Simulation summary

CdSiP2 chalcopyrite / PBEsol / me* 0.34 m₀
monoclinic HfO2 [P21/c], -3% uniaxial strain along [001] / PBEsol / me* 1.32 m₀